{"compound": "As2 Ga2 In4 P1 Sb3", "space_group": "C2, no. 5", "method": "DFT (LDA)", "mixing enthalpy with respect to C2 In4Ga2P3Sb3 and C2 In4Ga2As3Sb3 [meV/atom]": -1.216}